{"compound": "bare NiSi(010), in the setting Pnma, whose b is the shortest axis", "system": "surface Ni atom (bonded to 4 Si, and to F of the adsorbate; 0.1 Å above the adsorbate-free surface's top heavy atom) beside intact adsorbed MoF6, coverage 0.89 per nm²", "method": "RPBE ΔSCF on r2SCAN+rVV10 geometries", "remark": "its lab check passed, but had no case like this; the thin slab distorts; the surface is metastable, as it has a lower form; partly dissociated, with a bond stretched by over 18%; its calibration, in a metal, may not carry over; at best metastable, as a reacted form is lower", "Ni 2p3/2 binding energy (referenced to the Fermi level, calibrated to one measured line) [eV]": 852.72}
{"compound": "a-InGaZnO4 cooled at a rate of 3 × 10¹² K/s", "system": "O atom (bonded to 2 In and 1 Zn; to 2 In and 2 Zn without the defect; 3.19 Å from the defect) at an O vacancy (charge +2; the missing O was bonded to 1 In, 1 Ga and 1 Zn; nearest metals Ga at 2.2 Å, In at 2.3 Å, Zn at 2.3 Å, Zn at 2.7 Å and Zn at 3.2 Å)", "method": "r²SCAN", "remark": "not checked against measurements; a learned potential made the glass; without the cell's charged background, about 0.2 eV higher per unit of positive charge; with the core hole its sign may differ", "initial-state oxygen 1s core-electron binding energy minus its mean value in the film without defects [eV]": -0.43, "initial-state contribution to the O 1s binding energy shift, referenced to the same atom with no defect present [eV]": -0.26}
{"compound": "interstitial F at the coincidence interface of Si-terminated CoSi2(111) with Ti(0001)", "system": "one solute atom per 0.86 nm², matched at 7:12 surface cells, rotated by 10.9°, Ti strained by -2.2% and -2.2%", "method": "r²SCAN", "remark": "not checked against measurements; an idealized interface, with no sites tried inside the Ti; the partner has distorted; the fracture surfaces are metastable; the host has moments that may be an artifact; the interface was relaxed in a higher electronic state; the conductor would break within itself first", "energy to move a solute from an interstitial site in bulk CoSi2 to the CoSi2 fracture surface (negative if bound) [eV]": -4.37}
{"compound": "4H-carborundum", "system": "Pt_{i} migration, path: the lowest for long-range travel within one plane, charge +2", "method": "r²SCAN", "remark": "not checked against measurements", "migration barrier Em [eV]": 2.00}
{"compound": "lithium- and phosphorus-codoped wurtzite AlN, with 4.17% and 4.17% of cation sites occupied, respectively", "system": "0 GPa, Al44Li2P2N48 quasirandom supercell, single configuration", "method": "HSE", "static dielectric constant perpendicular to c at fixed strain": 8.01, "static dielectric constant along c at fixed strain": 9.59}
{"compound": "C_i in bcc W at the asymmetric Σ75 GB (3 -4 0)/(2 -11 10), 52.2°", "system": "ML-potential energy ranking 43 of 135 (1 = lowest energy), solute loading 0.66 atoms per nm²", "method": "r²SCAN", "remark": "not checked against measurements", "segregation energy E_seg, referenced to the lowest-energy site in bulk W (negative means segregation is favorable) [eV]": -1.63}
{"compound": "MgF2", "space_group": "P42/mnm", "system": "cleavage on the (101) plane, rutile-type structure, cut between atomic planes 1.00 Å apart, with F outermost on both sides", "method": "r²SCAN", "remark": "on a k-mesh that may miss the band edges", "theoretical band gap at a rigid opening of 1.05 Å [eV]": 6.69, "theoretical band gap at a rigid opening of 1.4 Å [eV]": 6.37, "theoretical band gap at a rigid opening of 1.9 Å [eV]": 6.14, "theoretical band gap at a rigid opening of 2.6 Å [eV]": 6.09, "theoretical band gap at a rigid opening of 3.6 Å [eV]": 6.19}
{"compound": "fluorinated α-Al2O3(0001), with 15.3 bridging F per nm², after replacing 2.9 O per nm² by 2 F each", "system": "1.37 nm² cell", "method": "r2SCAN+rVV10", "remark": "a rebuilt layer, which a real surface needn't reach", "valence band maximum of the slab relative to vacuum [eV]": -9.72, "E_LUMO − E_vac of the slab [eV]": -2.73}
{"compound": "an isolated pair of neutral Ne and Kr atoms", "system": "lowest electronic state found, relative to the separate atoms", "method": "scalar-relativistic ωB97M-V", "remark": "the same calculation in r2SCAN missed its lab check on noble gases' repulsion below 80 eV", "interaction energy at a separation of 1 Å [eV]": 64.78, "interaction energy at a separation of 1.1 Å [eV]": 44.43, "interaction energy at a separation of 1.2 Å [eV]": 31.76, "interaction energy at a separation of 1.3 Å [eV]": 23.25, "interaction energy at a separation of 1.4 Å [eV]": 17.08, "interaction energy at a separation of 1.5 Å [eV]": 12.43}
{"compound": "dipolar dissociation (DD) channel e⁻ + VOF3 → O⁻ + [VF3]⁺ + e⁻ (gas phase)", "method": "ωB97M-V//ωB97X-D3(BJ)", "remark": "not checked against measurements; unsure, as CCSD(T) disagrees", "thermochemical reaction threshold ΔE(0 K) [eV]": 13.92}
{"compound": "Ru(CO)2 adsorbed on the Ru(10-11) surface", "method": "r2SCAN+rVV10//rev-vdW-DF2", "remark": "the same calculation in rev-vdW-DF2 missed its lab check", "energy of formation from Ru(s), CH4(g), H2O(g) and H2(g) [eV]": 2.24}
{"compound": "amorphous indium gallium zinc oxide with an atomic ratio of In:Ga:Zn = 1:2:1", "system": "O atom (neighbours Zn at 1.87 Å (which has 3 O), Ga at 1.88 Å (5 O), Zn at 2.09 Å (4 O), In at 2.36 Å (6 O); 2.41 Å from the defect) at an O vacancy (charge +2; the missing O was bonded to 1 Ga and 3 Zn; nearest metals Zn at 2.2 Å, Zn at 2.4 Å, Ga at 2.7 Å, Zn at 2.9 Å and In at 3.5 Å), spectral broadening 1 eV, measured ZnO peak used as the energy calibration standard", "method": "r2SCAN with a full core hole", "remark": "such values missed their lab check; a learned potential made the glass", "E_onset (O K-edge, σ = 0.25 Mb) [eV]": 532.41, "O K-edge XAS centroid (528–548 eV) [eV]": 538.84, "location of the 1st of 3 maxima in the O K-edge absorption cross-section [eV]": 535.5, "E_peak (O K-edge XAS, 2nd of 3 peaks) [eV]": 539.4, "O K-edge absorption peak energy (3rd of 3 peaks) [eV]": 543.5}